An In atom (bonded to 6 O; 2.88 Å from the defect) at interstitial H (charge +1; as a hydroxyl; nearest metals In at 2.4 Å, In at 2.7 Å, Zn at 2.8 Å, Ga at 2.8 Å and In at 2.9 Å) in InGaZnO4 with an amorphous structure was studied in r2SCAN meta-GGA (remark: not checked against measurements; a learned potential made the glass; without the cell's charged background, about 0.2 eV higher per unit of positive charge; with the core hole its sign may differ), where its initial-state In 1s core-level binding energy shift relative to the In average in the defect-free film equals 0.29 eV and its In 1s binding energy shift without final-state effects, relative to the same atom in the absence of the defect equals -0.01 eV.
Within r2SCAN meta-GGA, an In atom (bonded to 5 O; 2.92 Å from the defect) at interstitial H (charge -1; as a hydroxyl; nearest metals In at 2.7 Å, In at 2.8 Å, In at 2.9 Å, In at 3.0 Å and Zn at 3.1 Å) in amorphous In-Ga-Zn oxide (In:Ga:Zn = 3:1:1) (remark: not checked against measurements; a learned potential made the glass; metals trap two of the electrons, and in HSE06 such forms are almost never as stable as charge +1; includes a lasting rearrangement of the glass; without the cell's charged background, about 0.2 eV higher per unit of positive charge; with the core hole its sign may differ) is found to have an initial-state In 1s core-level binding energy shift relative to the In average in the defect-free film of 0.32 eV and an In 1s binding energy shift without final-state effects, relative to the same atom in the absence of the defect of 0.19 eV.
Within r2SCAN meta-GGA, an In atom (bonded to 5 O; 2.82 Å from the defect) at an O vacancy (charge +2; the missing O was bonded to 3 In and 1 Zn; nearest metals In at 2.3 Å, In at 2.7 Å, Zn at 2.7 Å, In at 2.8 Å and In at 3.4 Å) in a-In–Ga–Zn–O with cation ratio In:Ga:Zn = 5:1:3 (remark: not checked against measurements; a learned potential made the glass; includes a lasting rearrangement of the glass; without the cell's charged background, about 0.2 eV higher per unit of positive charge; with the core hole its sign may differ) is found to have an initial-state In 1s core-level binding energy shift relative to the In average in the defect-free film of -0.02 eV and an In 1s binding energy shift without final-state effects, relative to the same atom in the absence of the defect of -0.27 eV.
Within r2SCAN meta-GGA, an In atom (bonded to 5 O; 3.23 Å from the defect) at an O vacancy (charge +2; the missing O was bonded to 2 In and 2 Zn; nearest metals In at 2.2 Å, Zn at 2.5 Å, Zn at 2.5 Å, In at 2.7 Å and In at 3.2 Å) in amorphous In-Zn oxide (In:Zn = 1:3) (remark: not checked against measurements; a learned potential made the glass; without the cell's charged background, about 0.2 eV higher per unit of positive charge; with the core hole its sign may differ) is found to have an initial-state In 1s core-level binding energy shift relative to the In average in the defect-free film of 0.08 eV and an In 1s binding energy shift without final-state effects, relative to the same atom in the absence of the defect of 0.11 eV.
An In atom (bonded to 6 O; 2.57 Å from the defect) at interstitial H (charge -1; as a hydroxyl; nearest metals Zn at 2.2 Å, In at 2.6 Å, Zn at 2.9 Å, In at 3.1 Å and In at 3.1 Å) in amorphous In-Zn oxide (In:Zn = 2:1) was studied in r2SCAN meta-GGA (remark: not checked against measurements; a learned potential made the glass; the structure isn't a minimum in HSE06; it may ionize in a larger cell; metals trap two of the electrons, and in HSE06 such forms are almost never as stable as charge +1; includes a lasting rearrangement of the glass; without the cell's charged background, about 0.2 eV higher per unit of positive charge; with the core hole its sign may differ), where its initial-state In 1s core-level binding energy shift relative to the In average in the defect-free film equals -0.07 eV and its In 1s binding energy shift without final-state effects, relative to the same atom in the absence of the defect equals -0.08 eV.
An In atom (with a share of the trapped electrons; neighbours O at 2.10, 2.10 and 2.20 Å; nearest metal Ga at 2.60 Å; 2.92 Å from the defect) at interstitial H (charge -1; as a hydroxyl; nearest metals Ga at 2.5 Å, In at 2.6 Å, In at 2.8 Å, In at 2.9 Å and In at 3.0 Å) in amorphous In-Ga-O with In:Ga = 1:1 was studied in r2SCAN meta-GGA (remark: not checked against measurements; a learned potential made the glass; metals trap two of the electrons, and in HSE06 such forms are almost never as stable as charge +1; includes a lasting rearrangement of the glass; without the cell's charged background, about 0.2 eV higher per unit of positive charge; with the core hole its sign may differ), where its initial-state In 1s core-level binding energy shift relative to the In average in the defect-free film equals -0.06 eV and its In 1s binding energy shift without final-state effects, relative to the same atom in the absence of the defect equals -0.49 eV.
Within r2SCAN meta-GGA, an In atom (bonded to 6 O; 3.50 Å from the defect) at interstitial H (charge -1; as a hydroxyl; nearest metals Ga at 2.3 Å, Zn at 2.5 Å, Zn at 2.5 Å, Zn at 2.5 Å and Ga at 2.6 Å) in amorphous In-Ga-Zn oxide (In:Ga:Zn = 4:2:3) (remark: not checked against measurements; a learned potential made the glass; it may ionize in a larger cell; metals trap two of the electrons, and in HSE06 such forms are almost never as stable as charge +1; without the cell's charged background, about 0.2 eV higher per unit of positive charge; with the core hole its sign may differ) is found to have an initial-state In 1s core-level binding energy shift relative to the In average in the defect-free film of 0.10 eV and an In 1s binding energy shift without final-state effects, relative to the same atom in the absence of the defect of 0.09 eV.
Within r2SCAN meta-GGA, an In atom (bonded to 5 O; 2.61 Å from the defect) at interstitial H (charge -1; as H on metal; nearest metals In at 1.9 Å, Ga at 2.4 Å, In at 2.6 Å, Ga at 2.9 Å and In at 3.0 Å) in amorphous In-Ga-O with In:Ga = 2:1 (remark: not checked against measurements; a learned potential made the glass; usually not the lowest form at this charge; without the cell's charged background, about 0.2 eV higher per unit of positive charge; with the core hole its sign may differ) is found to have an initial-state In 1s core-level binding energy shift relative to the In average in the defect-free film of -0.10 eV and an In 1s binding energy shift without final-state effects, relative to the same atom in the absence of the defect of 0.05 eV.